Simulation summary

Q: What does HISS give for the (110) surface of Ba2Cd (space group I4/mmm) (8.9 Å film)?
A: The calculated band gap is 0.00 eV.

Q: What does r2SCAN meta-GGA give for a triclinic LuMoO4Cl(010) slab (space group P-1, #2) (11.9 Å thick layer)?
A: The calculated band gap is 3.16 eV.

Q: What does HSE06 hybrid DFT give for a (110) slab of tetragonal MgHf4N5 (magnesium hafnium nitride) (space group I4/m, #87) (10.0 Å thick layer)?
A: The calculated band gap is 0.00 eV.

Q: What does HSE06 hybrid DFT give for tetragonal Pu4S3OF4 (space group I-42m, #121) (remark: doubtful)?
A: The calculated band gap is 1.88 eV.